Calculated properties

an In vacancy near the interface of pseudomorphic In0.5Ga0.5As on InP(001), 2.2 Å into the In0.5Ga0.5As from interface 1, at a site bonded to 4 As; hybrid DFT (HSE06) (remark: one site in one model; a metastable level; the defect moves or rebonds away from this site; this method missed its lab check; includes rebonding); E_T,vert(+3→+2) − E_V(In0.5Ga0.5As) 0.79 eV; Franck-Condon relaxation energy in charge state +2 after the vertical transition from +3 0.65 eV; offset ΔQ of the potential energy minima in the configuration coordinate diagram, +3/+2 30.4 amu^½ Å
near-interface V_As in a pseudomorphic In0.5Al0.5As/In0.5Ga0.5As(001) heterostructure, distance into In0.5Ga0.5As from interface 1: 6.6 Å, first coordination shell of 2 Ga and 2 In; hybrid DFT (HSE06) (remark: one site in one model; one charge is only metastable; this method missed its lab check); E_T,vert(+1→0) − E_V(In0.5Ga0.5As) 1.21 eV; Franck-Condon relaxation energy in charge state 0 after the vertical transition from +1 0.43 eV; E_T,vert(0→+1) − E_V(In0.5Ga0.5As) 0.37 eV; Franck-Condon relaxation energy in charge state +1 after the vertical transition from 0 0.41 eV; offset ΔQ of the potential energy minima in the configuration coordinate diagram, +1/0 6.1 amu^½ Å
substitutional Ga on the As site near the interface of Al2O3 on In0.5Ga0.5As(110), 0.7 Å into the In0.5Ga0.5As from interface 1, the upper (110) face of In0.5Ga0.5As against Al2O3, at a site bonded to 1 Al + 2 Ga + 1 In; hybrid DFT (HSE06) (remark: one site in one model; one charge is only metastable; includes a wider rearrangement of the stack; this method missed its lab check; includes rebonding); E_T,vert(+2→+1) − E_V(In0.5Ga0.5As) 0.76 eV; Franck-Condon relaxation energy in charge state +1 after the vertical transition from +2 0.82 eV; offset ΔQ of the potential energy minima in the configuration coordinate diagram, +2/+1 9.3 amu^½ Å